Simulation summary

| Compound | Symmetry | Case | Functional | Remark | Result |
|---|---|---|---|---|---|
| monoclinic lanthanum yttrium scandium oxide LaY2Sc3O9 | Cm, #8 | - | mBJ | doubtful | hole mass (harmonic mean over directions) 9.107 m_e |
| trigonal In7GaSe4S4 | P3m1, #156 | -1.5% [0001] uniaxial strain | r²SCAN+D3(BJ) | - | hole mass (harmonic mean over directions) 0.294 m_e; energy relative to the unstrained cell 0.721 meV/atom; uniaxial stress, positive in tension -0.530 GPa |
| tetragonal silver yttrium telluride AgYTe2 | I-42d, #122 | - | SCAN | - | hole mass (harmonic mean over directions) 1.315 m_e |
| tetragonal lead mercury zinc telluride PbHg2ZnTe4 | P-4m2, #115 | - | MGGAC | doubtful | hole mass (harmonic mean over directions) 0.728 m_e |
| orthorhombic cesium silver oxide CsAgO2 | Pmmm, #47 | - | TPSS | doubtful | hole mass (harmonic mean over directions) 1.998 m_e |
| trigonal scandium gallium nitride ScGaN2 | P3m1, #156 | pressure: 3 GPa | GLLB-SC | - | hole mass (harmonic mean over directions) 2.798 m_e |
| chalcopyrite copper aluminium diselenide | - | +3% (100) biaxial strain | GLLB-SC | - | hole mass (harmonic mean over directions) 0.445 m_e |
| GaSF | P3m1 | at 2 GPa | DFT-LDA | - | hole mass (harmonic mean over directions) 1.532 m_e |
| tetragonal Hf2ZrSiS8 | P-42m, #111 | - | GGA-PBEsol | doubtful | hole mass (harmonic mean over directions) 0.864 m_e |
| rhombohedral hafnium zirconium titanium oxide Hf2Zr2TiO10 | R3m, #160 | - | GGA-PBEsol | - | hole mass (harmonic mean over directions) 0.816 m_e |
| Ga2Al4P3As3 | Pm | -1.5% biaxial strain in the (001) plane | r²SCAN | - | hole mass (harmonic mean over directions) 0.270 m_e; energy relative to the unstrained cell 5.816 meV/atom; mean in-plane stress, positive in tension -2.934 GPa |
| tetragonal Pb5S2SeTe2 | I4mm, #107 | - | LAK | - | hole mass (harmonic mean over directions) 0.403 m_e |
| Ga7AlSe5S3 | P3m1 | - | rev-vdW-DF2 | - | hole mass (harmonic mean over directions) 0.301 m_e |
| tetragonal carbon diselenide | P42/mnm, #136 | pressure: 0.5 GPa | rVV10 | doubtful | hole mass (harmonic mean over directions) 0.768 m_e |
| caesium silver bismuth chloride double perovskite | - | -0.75% (001) biaxial strain | r²SCAN | - | hole mass (harmonic mean over directions) 0.420 m_e; energy relative to the unstrained cell 0.789 meV/atom; mean in-plane stress, positive in tension -0.421 GPa |
| monoclinic indium gallium aluminum phosphide In3Ga4AlP8 | Pm, #6 | - | GGA-PBEsol | - | hole mass (harmonic mean over directions) 0.206 m_e |
| trigonal AcCuTeO6 | P312, #149 | - | rSCAN | doubtful | hole mass (harmonic mean over directions) 5.075 m_e |
| monoclinic MgPb2SnTe3S | Pm, #6 | - | mTASK | - | hole mass (harmonic mean over directions) 0.160 m_e |
| orthorhombic SnSSe | I212121, #24 | - | r²SCAN | - | hole mass (harmonic mean over directions) 0.599 m_e |
| monoclinic sodium bismuth lead oxide NaBiPb2O6 | C2/m, #12 | - | GGA-PBEsol | - | hole mass (harmonic mean over directions) 2.128 m_e; shear modulus (Hill average) 23.93 GPa; Young's modulus (Hill average) 60.11 GPa; Poisson's ratio (Hill average) 0.256; longitudinal speed of sound in a polycrystal 3.144 km/s |
| C14H12N2O4 | P-1 | - | rVV10 | doubtful | hole mass (harmonic mean over directions) 3.995 m_e |
| La4SnPbO10 | P2/m | +4.5% uniaxial strain along [010], other dimensions held | r²SCAN+rVV10 | - | hole mass (harmonic mean over directions) 1.919 m_e; energy relative to the unstrained cell 25.25 meV/atom; uniaxial stress, positive in tension 12.48 GPa |
| C7H10O5 | P1 | - | rVV10 | doubtful | hole mass (harmonic mean over directions) 5.190 m_e |
| monoclinic cesium palladium mercury chloride Cs2PdHg2Cl8 | C2/m, #12 | same cell size and shape as Rb2PdHg2Cl8 | SCAN+rVV10 | doubtful | hole mass (harmonic mean over directions) 6.678 m_e |